{"compound": "gas-phase dissociative electron attachment e⁻ + BEt → B⁻ + C2H5", "method": "PBE0-D3(BJ)//ωB97X-D3(BJ)", "remark": "not checked against measurements", "thermochemical threshold at 0 K [eV]": 3.22}
{"compound": "the gas-phase dissociative ionization e⁻ + BMe2(NSi2H6) → BMe2⁺ + NSi2H6 + 2 e⁻", "method": "ωB97M-V//ωB97X-D3(BJ)", "remark": "not checked against measurements", "thermochemical threshold at 0 K [eV]": 11.68}
{"compound": "the gas-phase dissociative ionization e⁻ + MoCpH(CO)2 → MoCpH(CO)⁺ + CO + 2 e⁻", "method": "PBE0-D3(BJ)//ωB97X-D3(BJ)", "remark": "not checked against measurements; a ground state's spin is unsure", "thermochemical threshold at 0 K [eV]": 8.93}
{"compound": "gas-phase dissociative electron attachment e⁻ + Sb(NMe2)3 → Sb(NMe2)2 + NMe2⁻", "method": "ωB97M-V//ωB97X-D3(BJ)", "remark": "not checked against measurements", "thermochemical threshold at 0 K [eV]": 1.86}
{"compound": "the gas-phase ion-pair formation e⁻ + tBuCOOH → (CH3)3CCO2⁺ (as loosely held pieces) + H⁻ + e⁻", "system": "parent molecule: pivalic acid", "method": "r2SCAN-D4//ωB97X-D3(BJ)", "remark": "not checked against measurements", "thermochemical threshold at 0 K [eV]": 9.36}
{"compound": "gas-phase dissociative ionization e⁻ + TiCpF3 → TiCpF2⁺ + F + 2 e⁻", "method": "PBE0-D3(BJ)//ωB97X-D3(BJ)", "remark": "not checked against measurements", "thermochemical threshold at 0 K [eV]": 12.90}
{"compound": "gas-phase ion-pair formation e⁻ + SnMe(NH2)2 → Sn(NH2)2⁺ + CH3⁻ + e⁻", "method": "CCSD(T)//ωB97X-D3(BJ)", "remark": "not checked against measurements", "thermochemical threshold at 0 K [eV]": 9.30}
{"compound": "GeH(SiH3)⁻ formation by electron attachment to gas-phase GeH2(SiH3) with loss of a neutral hydrogen atom", "method": "CCSD(T)//ωB97X-D3(BJ)", "remark": "not checked against measurements", "thermochemical threshold at 0 K [eV]": 0.99}
{"compound": "gas-phase dissociative electron attachment e⁻ + SH(OEt) → S(OEt)⁻ + H", "method": "r2SCAN-D4//ωB97X-D3(BJ)", "remark": "not checked against measurements", "thermochemical threshold at 0 K [eV]": 1.59}
{"compound": "electron-induced ion-pair dissociation of gaseous SiF(NH3) into NH3⁺ and SiF⁻", "method": "B2GP-PLYP-D3(BJ)//ωB97X-D3(BJ)", "remark": "not checked against measurements", "thermochemical threshold at 0 K [eV]": 10.03}
{"compound": "ion-pair production in the gas phase (e + CHBrI → CBrI⁺ + H⁻ + e)", "method": "PBE0-D3(BJ)//ωB97X-D3(BJ)", "remark": "not checked against measurements", "thermochemical threshold at 0 K [eV]": 11.60}
{"compound": "the gas-phase ion-pair formation e⁻ + IrCl2(NH2) → IrCl2⁻ + NH2⁺ + e⁻", "method": "ωB97M-V//ωB97X-D3(BJ)", "remark": "not checked against measurements", "thermochemical threshold at 0 K [eV]": 10.60}